DFT results

Within AM05, a neutral Rh vacancy (5-fold site) in LaRh2P2 (space group P4/nmm) (40-atom cell, from the pure elements) (remark: doubtful: it includes the strain energy of another functional's geometry) is found to have a formation energy of 2.41 eV. CaRbCl₃ (space group P4/mbm) was studied in PET-MAD-S 1.6 (machine-learned potential), where its volume equals 30.3 Å³/atom. AgIr₂Mg₆(112̄0) surface (space group P3̄m1) (6.8 Å film) was studied in DFT-r2SCAN, where its density of states within about 0.2 eV of the Fermi level equals 0.449 states/eV per atom. Within RS-DDH, neutral antisite phosphorus on the antimony sublattice in Al₆P₂As₃Sb (space group P3m1) (48-atom cell) is found to have a computed widest gap near the Fermi level of 1.528 eV and a computed gap between filled and empty levels of 1.528 eV.